Within LAK on r2SCAN geometries, an In atom (bonded to 6 O; 3.06 Å from the defect) at interstitial H (charge +1; as a hydroxyl; nearest metals Zn at 2.4 Å, Ga at 2.5 Å, In at 2.6 Å, In at 2.7 Å and In at 2.7 Å) in amorphous indium gallium zinc oxide with an atomic ratio of In:Ga:Zn = 2:1:1 (remark: such values missed their lab check, which had only other elements; a learned potential made the glass; the sign means little, as η is near 1) is found to have a nuclear quadrupole interaction constant C_Q(¹¹⁵In) of 176 MHz.
In-P bond breaking by H2SO4(aq) in InP modeled as an In(OH)2(H2O)-PH2 cluster (with 3 extra explicit solvent waters and 1 molar etchant (already assembled), an alternative to the lowest-lying pathway found, new ligand first attaches to the metal center) was studied in PBE0-D3(BJ)/SMD//B3LYP-D4 (remark: this method missed its lab check; the metal has fewer neighbors than in many solids, so may react far more easily than its film; the metal may hold too few waters; ωB97M-V's barriers on metals are below measured ones), where its Gibbs energy of activation at 25 °C taken as the largest increase from the reactants or any preceding minimum equals 79.9 kJ mol⁻¹.
The reaction Si-C + H2 → Si-H + H-C of one molecule with one Si-C bond in amorphous hydrogenated silicon carbide (a-SiC:H) containing 42 at.% hydrogen (Si40C44H60 model) (minimum over the sampled bonds of this type) was studied in rev-vdW-DF2 on r2SCAN+rVV10 geometries (remark: barely checked against measurements; the glass is a bond-switching model; probably about 0.2 eV too low, to judge by coupled cluster on molecules), where its reaction barrier measured from the free molecule and the empty glass equals 2.00 eV.
Within RPBE-D3//r2SCAN+rVV10, MoF6 adsorbed on amorphous Si3N4 with 4.3 NH2 and 4.3 NH per nm² (coverage 0.86 per nm², intact) (remark: not checked against measurements; the gap nearly closes, so it's sensitive to the cell and method; one small patch, and a learned potential made the glass; the surface is metastable, as it has a lower form; at best metastable, as a reacted form is lower in r2SCAN+rVV10) is found to have an E_slab+ads − E_slab − E_ads,free of -0.83 eV.
Within PBEsol, substitutional Pt (Pt_{Ge}) in Ge-I (electrically neutral) (remark: rough, as its electronic state depends on the k-points) is found to have a Pt–Ge distance to the 4 nearest Ge neighbors of 2.39 angstrom.
Within ωB97M-V//ωB97X-D3(BJ), the gas-phase dissociation MePO3H2⁺ → PO(OH)2⁺ + CH3 (parent molecule: methylphosphonic acid) (remark: not checked against measurements) is found to have a D(0 K) of 1.90 eV.
Within LAK with a full core hole on r2SCAN geometries, an O atom (neighbours Ga at 1.85 Å (which has 4 O), In at 2.10 Å (5 O), In at 2.19 Å (6 O)) in amorphous indium gallium zinc oxide with an atomic ratio of In:Ga:Zn = 3:1:1 (pristine, quenched model 2, 1 eV broadening, energies calibrated against the measured ZnO peak) (remark: such values missed their lab check; a learned potential made the glass) is found to have an O K-edge absorption onset at a cross section of 0.25 Mb of 532.03 eV, an absorption-weighted mean photon energy ⟨E⟩ at the O K edge from 528 to 548 eV of 538.17 eV, an O K-edge XANES peak energy (peak 1 of 2) of 533.7 eV and an absorption peak position E_peak at the O K edge (peak 2 of 2) of 537.5 eV.
An O atom (in C4H8O; bonded to C, and to Si of the surface; accepting an H bond from O) of reacted butanal (inserted into a surface Si-O bond) on a-SiO2 functionalized with OH at 4.1 groups/nm² (0.69 nm⁻² coverage) was studied in PBEsol ΔSCF on r2SCAN+rVV10 geometries (remark: not checked against measurements; one small patch, and a learned potential made the glass; the surface is metastable, as it has a lower form; other products may be lower), where its core-level O 1s binding-energy shift (relative to O bonded to C in gaseous butanal) equals 0.19 eV.
gaseous Zr(NMe2)(OH) (name: (dimethylamido)(hydroxo)zirconium) was studied in ωB97M-V//ωB97X-D3(BJ) (remark: a ground state's spin is unsure; spin-contaminated), where its spin degeneracy of the electronic ground state equals 1.
the aqueous cleavage of the Si-Si bond of Si(OSiH3)3-SiH3 (a cluster model of silicon under its native oxide) by water (neat H₂O, associative path, 3 added explicit H₂O) was studied in ωB97M-V/C-PCM//B3LYP-D4 (remark: this method missed its lab check), where its ΔG_RC relative to isolated reactants (T = 25 °C) equals 38.7 kJ mol⁻¹, its G_rel of the 1st TS (Si–O formation with 2-fold H transfer, 25 °C, separated reactants as reference) equals 106.4 kJ mol⁻¹, its ΔG(INT1, adduct) at 25 °C relative to separated reactants equals 91.7 kJ mol⁻¹, its ΔG of TS2 vs. separated reactants (H transfer, 25 °C) equals 90.9 kJ mol⁻¹, its free energy of intermediate 2 (an adduct) with respect to the isolated reactants at 25 °C equals 79.9 kJ mol⁻¹ and its Gibbs energy of the third transition state relative to the separated reactants (Si-Si breaks and H transfer, 25 °C) equals 122.9 kJ/mol.
Within HSE06, interstitial Fe in HfO2 [P42/nmc] (remark: a lower state may be missing; less sure for a partly filled d or f shell; an unsure finite-size correction; the host's gap may be too narrow; this method missed its lab check) is found to have a charge-state transition level (6+/3+) referenced to the VBM of 1.86 eV and a charge-state transition level (6+/3+) under the CBM of 4.45 eV.
Within LDA, a 5-layer stack of BN in Ab Ba Cb Ba Ab stacking (sites lettered from the bottom, anions in capitals) (remark: not checked against measurements) is found to have a VBM relative to the vacuum level above of -6.035 eV and a vacuum-aligned CBM (top-side vacuum reference) of -1.990 eV.
the reaction Ru(Me-amd)2(CO)2* → Ru(Me-amd)(CO)2* + Me-amd* on Ru(0001) precovered with 10.1 H per nm² (1.59 nm² cell, Me-amd: N,N'-dimethylacetamidinate) was studied in harmonic transition-state theory on optB88-vdW//rev-vdW-DF2 (remark: the same calculation in rev-vdW-DF2 missed its lab check on clean surfaces' barriers; the search may have missed a lower arrangement of the layer; DFT didn't follow the whole path; may be too fast, as any rise to the separated fragments isn't counted), where its log10(k_f/s⁻¹) at 200 °C equals 11.0, its log10(k_f/s⁻¹) at 300 °C equals 11.4, its log10(k_f/s⁻¹) at 400 °C equals 11.7 and its log10(reaction probability per collision from the gas) at 300 °C, site blocking by the layer ignored equals 0.0.
a monolayer of GeS isostructural with SnS (biaxially strained by +2%, initialized in a polar state and then relaxed) was studied in PBEsol with spin-orbit coupling (remark: not checked against measurements), where its valence band maximum relative to the vacuum above (at 0.75 of the way from Γ to X) equals -4.907 eV and its energy of the conduction band bottom at 0.80 of the Γ-to-Y line with the top-side vacuum level set to zero equals -3.368 eV.
Within RPBE//r2SCAN+rVV10, the reaction GeH3* → GeH2* + H* (decomposition of an adsorbed fragment; the group's H moves to a surface Si atom that is bonded to its site, and its Ge atom bonds to a surface Si atom that is bonded to its site) at neighbouring atoms of two dimers in one row (Si-GeH3 and Si-H) on otherwise clean Si(001)-(2×1) surface (2.36 nm² surface cell) (remark: not checked against measurements) is found to have a reaction energy to the product, at the best site found of -0.95 eV.
Within r2SCAN+rVV10//rev-vdW-DF2, the reaction Al(N(CH3)2)3F* → Al(N(CH3)2)3* + F* on Al-terminated RuAl(100) (remark: the same calculation in rev-vdW-DF2 missed its lab check) is found to have a barrier height from the adsorbed reactant to the transition state of 0.57 eV.